Simulation summary

[r²SCAN] MgCo6GaC2 [Fm-3m], neutral Va(Ga), periodic cell with 40 atoms: mean outward shift of the defect site's first shell of neighbours = 0.134 Å, largest shift of a host atom = 0.134 Å
[r²SCAN] Cs2LiPO4 [Cmc21], neutral Va(Li), periodic cell with 32 atoms: mean outward shift of the defect site's first shell of neighbours = 0.229 Å, largest shift of a host atom = 0.464 Å
[r²SCAN] In4SnO8 [C2/m], neutral Va(In) (4-fold site), periodic cell with 26 atoms: mean outward shift of the defect site's first shell of neighbours = 0.064 Å, largest shift of a host atom = 0.270 Å
[r²SCAN] Mg2Pt9Ga [P4/mmm], neutral Va(Pt) (site 2 of 4), periodic cell with 24 atoms: mean outward shift of the defect site's first shell of neighbours = -0.030 Å, largest shift of a host atom = 0.123 Å
[r²SCAN] ordered InP0.5Sb0.5 [P1], neutral Va(P) (site 1 of 2), periodic cell with 36 atoms: mean outward shift of the defect site's first shell of neighbours = -0.283 Å, largest shift of a host atom = 0.618 Å
[r²SCAN] CdPbAs2 [I-42d], neutral As(Cd), periodic cell with 32 atoms: mean outward shift of the defect site's first shell of neighbours = -0.133 Å, largest shift of a host atom = 0.151 Å
[HSE06] Cd3Ga2HfO8 [Cm], neutral Va(O) (site 2 of 8), periodic cell with 28 atoms: mean outward shift of the defect site's first shell of neighbours = 0.035 Å, largest shift of a host atom = 0.552 Å
[r²SCAN] glaserite-type Rb3LuP2O8, neutral Va(P), periodic cell with 42 atoms (remark: doubtful: the result may have an error that comes from the set-up or the analysis): mean outward shift of the defect site's first shell of neighbours = -0.535 Å